DFT results

| compound | symmetry | theory | result |
|---|---|---|---|
| Sc3As2Te | I4/mmm | r²SCAN | number of 5s electrons per tellurium atom in filled states 1.7; centre of gravity of the occupied Te 5s states with respect to the Fermi energy -12.93 eV; number of 5p electrons per tellurium atom in filled states 4.6; centre of gravity of the occupied Te 5p states with respect to the Fermi energy -4.55 eV |
| La$_{2}$RuRh$_{3}$ intermetallic | P6$_{3}$/mmc | r²SCAN | volume per atom 18.7 A^3/atom |